DFT results

* amorphous In-Zn oxide (In:Zn = 1:3), O atom (bonded to 2 In and 2 Zn; 2.88 Å from the defect) at an O vacancy holding one H (charge +1; as H on metal; the missing O was bonded to 1 In and 3 Zn; nearest metals Zn at 1.9 Å, Zn at 1.9 Å, Zn at 2.5 Å, In at 2.7 Å and In at 3.3 Å): HSE06 on r²SCAN geometries (remark: such values missed their lab check; a learned potential made the glass; the structure isn't a minimum in HSE06) quadrupole coupling C_Q of ¹⁷O 1.94 MHz
* PSG with a 1:8 P:Si atomic ratio (modeled as Si₃₂P₄O₇₄), reaction Si-O + HBr → Si-Br + H-O of one molecule with one Si-O bond, minimum over the sampled bonds of this type: PBE0-D3(BJ) on r²SCAN+rVV10 geometries (remark: barely checked against measurements; the glass is a bond-switching model; probably about 0.2 eV too low, to judge by coupled cluster on molecules) transition-state energy (relative to the free gas and the empty glass) 0.55 eV
* the gas-phase reaction Mo(Me-amd)3 + NH3 → Mo(NH2)(Me-amd)2 + HMe-amd, Me-amd: N,N'-dimethylacetamidinato: ωB97M(2)//PBE0-D3(BJ) (remark: not checked against measurements; the saddle lies below the separated products; the reactants first form a complex; the barrier from the reactants' complex may be much higher) activation enthalpy at 298 K (one step, from separated reactants) -14.0 kJ/mol
* Y-substituted wurtzite GaN (16.7% cation-site substitution), (0001) film, biaxial strain ε = -1%, one Ga₄₀Y₈N₄₈ quasirandom cell, lowest-lying unconstrained +P to −P path found, 48 f.u.: PBEsol (remark: not checked against measurements) switching barrier 91.7 meV per formula unit
* surface reaction AlH(CH₃)₂* + TiBr₄* ⟶ AlH(CH₃)₂Br* + TiBr₃* on the Al-terminated Al₃Ti(110) slab: optB88-vdW//rev-vdW-DF2 (remark: the same calculation in rev-vdW-DF2 missed its lab check; the program warned about an electronic state) activation barrier from the separately adsorbed reactants 0.26 eV
* CH₃C(C)C(C)CH₃* + O* -> CH₃C(C)C(C)CH₂* + OH* on Ru (101̄1): r²SCAN+rVV10//rev-vdW-DF2 (remark: not checked against measurements) reaction energy (each species adsorbed separately) 0.63 eV
* Fe (Im-3m), cleavage through a sheet of Ge on Fe sites in the (110) plane, 4.55 Ge per nm² or 1 per 4 primitive cells of the plane, neutral cell, cut between atomic planes 1.97 Å apart, with Ge on the relaxed surface after cleaving: PBEsol work function (of the face with Ge) 4.7 eV
* TaB (Cmcm, No. 63), r2SCAN-optimized geometry with lattice parameters c < a < b: PBEsol + Boltzmann transport with a constant relaxation time (remark: the same calculation in r2SCAN missed its lab check on Hall coefficients for a constant mean free path) ordinary weak-field Hall coefficient at 295 K (negative if electron-like) (field along a) -5.04 ×10⁻¹⁰ m³/C, ordinary weak-field Hall coefficient at 295 K (negative if electron-like) (field along b) -4.51 ×10⁻¹⁰ m³/C, ordinary weak-field Hall coefficient at 295 K (negative if electron-like) (field along c) -9.20 ×10⁻¹⁰ m³/C, ordinary weak-field Hall coefficient at 295 K (negative if electron-like) (averaged over directions) -6.25 ×10⁻¹⁰ m³/C
* CuAu-ordered GaAlAs₂, Ta substitutional on Ga, ordered phase of the alloy: HSE06 zero phonon line (electron capture at charge +1) 1.02 eV, relaxation energy (electron capture at charge +1) 0.13 eV, mean phonon energy (electron capture at charge +1) 34 meV, lower bound on the Huang Rhys factor (electron capture at charge +1) 3.8, classical barrier to nonradiative capture (electron capture at charge +1) 1.56 eV, emission peak if radiative (electron capture at charge +1) 0.89 eV
* anatase TiO2 with 2 Nd for Ti and 1 O vacancy in 16 formula units, lowest arrangement found, stress-free: r²SCAN+rVV10 (remark: this method missed its lab check; the rutile cell is partly reconstructed; the rutile cell can't hold a distortion that may lower it; these methods wrongly put other TiO2 phases below rutile) energy relative to the rutile phase -6.0 meV per formula unit
* gaseous Co(SiH3)(CO), name: carbonyl(silyl)cobalt: binary-encounter-Bethe (BEB) theory on Hartree-Fock orbitals with an ωB97M-V threshold (remark: not checked against measurements; its ionization threshold is unsure; Hartree-Fock's electronic state may differ from DFT's) electron-impact ionization rate coefficient (Maxwellian electrons, kT = 2 eV) 5.4e-16 m³/s, electron-impact ionization rate coefficient (Maxwellian electrons, kT = 3 eV) 3.5e-15 m³/s, electron-impact ionization rate coefficient (Maxwellian electrons, kT = 5 eV) 1.8e-14 m³/s, electron-impact ionization rate coefficient (Maxwellian electrons, kT = 10 eV) 8.3e-14 m³/s
* interstitial O₂ in a-InGaZnO₄ (cooling rate 3 K/ps), Fermi level at the CBM, referenced to gas-phase O₂: HSE06 (relaxed in HSE06) (remark: a learned potential made the glass; not checked against measurements, and a related check on crystals missed; without dispersion) standard deviation over sites beside voids of the formation energy (charge 0) 0.20 eV, standard deviation over sites beside voids of the formation energy (charge -1) 0.20 eV, standard deviation over sites beside voids of the formation energy (charge -2) 0.31 eV
* molybdenite (MoS₂) (P6₃/mmc, No. 194), vacancy on the Mo sublattice, M_tot = 0 μ_B at q = 0, M_tot = 1 μ_B at q = -1: HSE06 (remark: the spin is unsure; may be a broken-symmetry spin state) mass-weighted displacement ΔQ between the charge states (0/-1) 0.59 amu^½ Å, largest displacement of an atom between the charge states (0/-1) 0.03 Å
* B-substituted wurtzite GaN (8.33% cation-site substitution), Ga₄₄B₄N₄₈ SQS (one configuration), (0001) film strained biaxially by +1%, homogeneous +P to -P or reverse switching through the layered hexagonal structure: r²SCAN+rVV10 volume per cation site (at the transition state) 21.94 Å³, c/a ratio (at the transition state) 1.611, calculated band gap (at the transition state) 2.6 eV
* [MoOF(OH)₂(H₂O)₂] in aqueous solution, spin-1/2 octahedral complex: ωB97M-V/SMD//B3LYP-D4 with 12 explicit outer waters total intrinsic atomic orbital charge on the outer waters 0.17 e
* amorphous form of In₂O₃, O atom (bonded to 4 In at 2.11 to 2.19 Å), undefected host, quenched structure no. 4: HSE06 on r²SCAN geometries (remark: such values missed their lab check; a learned potential made the glass) quadrupole coupling C_Q of ¹⁷O -1.22 MHz